{"compound": "Co2Pt2NiAl", "space_group": "C2/m", "method": "DFT (PBEsol)", "mean atomic volume [A^3/atom]": 12.5}
{"compound": "ZnMoN₂", "space_group": "P6₃/mmc, No. 194", "system": "(112̄0) surface, 4.3 Å film", "method": "HSE06 hybrid DFT", "remark": "doubtful: it includes the strain energy of another functional's geometry", "surface energy [J m-2]": 2.58}
{"compound": "Zr2Nb2C3", "space_group": "R-3m", "method": "DFT-LDA", "electronic DOS in a window of about ±0.4 eV centered on the Fermi energy [states/eV per atom]": 0.538}
{"compound": "MnFe₈Co₃Ni₄", "space_group": "P4mm, No. 99", "system": "Ge(Ni) (site 4 of 4), 12.5% Ge", "method": "DFT (PBEsol)", "remark": "doubtful", "electronic DOS in a window of about ±0.4 eV centered on the Fermi energy [states/eV per atom]": 1.196, "spin polarisation near the Fermi level [%]": -6.44, "net μ_spin per cell [μ_B]": 43.2, "maximum spin magnetic moment on a single atom [μ_B]": 2.563}
{"compound": "CaMg₃Cu₃", "space_group": "P6₃/m, No. 176", "system": "(0001) surface, 10.6 Å film", "method": "DFT (PBEsol)", "electron work function [eV]": 3.49}
{"compound": "Sn₄PtS₈Se₂", "space_group": "P3m1, No. 156", "system": "Sb(Sn) (site 2 of 4), 8.33% Sb", "method": "r²SCAN+rVV10", "remark": "doubtful", "net μ_spin per cell [μ_B]": 0.005, "maximum spin magnetic moment on a single atom [μ_B]": 0.001}
{"compound": "AgAlO₂", "system": "slab cut parallel to the (100) plane, about 11 Å thick", "method": "HSE12+SOC", "ionization potential [eV]": 6.46}
{"compound": "TiNb₂Al₂", "space_group": "P4/mbm, No. 127", "system": "Hf(Ti), 1 in 6", "method": "r2SCAN meta-GGA", "ΔE_sub [eV]": -0.21}
{"compound": "Zr₂C", "space_group": "P3̄m1, No. 164", "system": "Vac(C)⁰, 27-atom cell", "method": "DFT (PBEsol)", "electronic DOS in a window of about ±0.4 eV centered on the Fermi energy [states/eV per atom]": 0.886}
{"compound": "Mg6RhAg", "space_group": "I4/mmm", "method": "HSE06 hybrid DFT", "electronic DOS in a window of about ±0.4 eV centered on the Fermi energy [states/eV per atom]": 0.292}
{"compound": "CaYPd₅Si₂", "space_group": "P4/mmm, No. 123", "system": "Pdᵢ⁰, 36-atom cell", "method": "r2SCAN meta-GGA", "maximum atomic displacement in the host lattice [Å]": 0.427}
{"compound": "Cd4SeSTe2", "space_group": "I-4", "method": "HSE06 hybrid DFT", "calculated density [g/cm3]": 5.461, "mean distance to the closest neighbouring atom [Å]": 2.649, "a-axis length [Å]": 6.289, "c-axis length [Å]": 12.55, "average distance from Se to its 4 nearest neighbors [Å]": 2.671, "average distance from S to its 4 nearest neighbors [Å]": 2.573}
{"compound": "ScTi₃", "space_group": "Pmmn, No. 59", "system": "(001) surface, 5.2 Å film", "method": "HISS", "remark": "doubtful: it includes the strain energy of another functional's geometry", "surface energy [J m-2]": 1.77}
{"compound": "CaMnOS", "space_group": "Cmc2₁, No. 36", "system": "(100) surface, 7.5 Å film", "method": "HISS", "remark": "not the ground state; doubtful: the cells may differ in a second way, such as a distortion that only some of them made, so their differences needn't come from the stated change", "calculated bandgap energy [eV]": 3.35}
{"compound": "InSb₃S₂Te₄", "space_group": "P1, No. 1", "system": "free-standing 2D crystal, 2 layers", "method": "vdW-DF", "harmonic mean of the directional hole effective masses [mₑ]": 0.264}
{"compound": "La₆Sn₃O₂", "space_group": "I4/mmm, No. 139", "system": "(101) surface, 9.5 Å film", "method": "DFT (PBEsol)", "surface energy [J m-2]": 0.81}
{"compound": "NbCoGe", "space_group": "Pnma", "system": "(001) surface, 3.5 Å film", "method": "vdW-DF3-opt2", "electron work function [eV]": 4.34}
{"compound": "SrSi2", "space_group": "R-3m", "system": "neutral Si vacancy (site 1 of 2), 24-atom cell, Si-rich", "method": "HSE06 hybrid DFT", "remark": "doubtful: it includes the strain energy of another functional's geometry", "formation energy [eV]": 2.44}
{"compound": "Ge₂As₂Te₅", "space_group": "P3̄m1, No. 164", "system": "Pt(Te) (next to 3 As), 5% Pt", "method": "r²SCAN+rVV10", "average bond length at the dopant site (3 nearest neighbors) [Å]": 2.548, "change in average atomic volume [%]": -2.570}
{"compound": "NaMgCuF₆", "space_group": "P312, No. 149", "system": "Vac(F)⁰, 27-atom cell", "method": "HSE06 hybrid DFT", "calculated occupied-unoccupied gap [eV]": 2.078, "net μ_spin per cell [μ_B]": 5, "maximum spin magnetic moment on a single atom [μ_B]": 1.296}
{"compound": "CuAsF₅", "space_group": "C2/c, No. 15", "method": "HSEsol", "remark": "not the ground state", "magnetic moment [μ_B/atom]": 0.14}
{"compound": "hexagonal Laves phase YbOs₂", "system": "Ta(Yb), 1 in 12", "method": "r2SCAN meta-GGA", "remark": "doubtful", "ΔE_sub [eV]": 0.69}
{"compound": "Sr2SnO4", "space_group": "P42/ncm", "system": "Si substituting for Sn, 1 in 4", "method": "DFT (PBEsol)", "ΔE_sub [eV]": -2.90}
{"compound": "MgZnBi", "system": "Vac(Zn)⁰ in a sheet, 24-atom cell", "method": "r2SCAN meta-GGA", "distance between the outermost atomic planes [Å]": 4.672, "maximum atomic displacement in the host lattice [Å]": 0.367}
{"compound": "Hf₄CuZn₃", "space_group": "P4/mmm, No. 123", "system": "Cu(Hf)⁰ (14-fold site), 32-atom cell, from the pure elements", "method": "rev-vdW-DF2", "remark": "doubtful: it includes the strain energy of another functional's geometry", "formation energy [eV]": 0.49}
{"compound": "Y₂ScN₃", "space_group": "Immm, No. 71", "system": "(010) surface, 9.5 Å film", "method": "HISS", "calculated direct band gap [eV]": 1.720}
{"compound": "Ba₂ThCu₂Se₅", "space_group": "C2/m, No. 12", "system": "(010) surface, 4.2 Å film", "method": "HSEsol", "calculated direct band gap [eV]": 2.715}
{"compound": "pyrochlore La₂Sn₂O₇", "system": "Ca(La), 1 in 8", "method": "HSE06 hybrid DFT", "remark": "doubtful", "net μ_spin per cell [μ_B]": 1}
{"compound": "CsRbTl₂I₄", "space_group": "P2/m, No. 10", "system": "Hg(Tl) (site 1 of 2), 1 in 8", "method": "HSE06 hybrid DFT", "ΔE_sub [eV]": 1.80}
{"compound": "CsH₂I", "space_group": "Pmmn, No. 59", "system": "Te(I), 1 in 8", "method": "rSCAN", "remark": "doubtful: it includes the strain energy of another functional's geometry", "ΔE_sub [eV]": 2.53}
{"compound": "Zr7Te", "space_group": "Fm-3m", "system": "neutral Te vacancy, 32-atom cell", "method": "DFT (PBEsol)", "electronic DOS in a window of about ±0.4 eV centered on the Fermi energy [states/eV per atom]": 1.282}
{"compound": "W₂Ir₃Zn", "space_group": "P4/mmm, No. 123", "system": "Nᵢ⁰, 24-atom cell", "method": "r²SCAN+SOC", "electronic DOS in a window of about ±0.4 eV centered on the Fermi energy [states/eV per atom]": 0.449}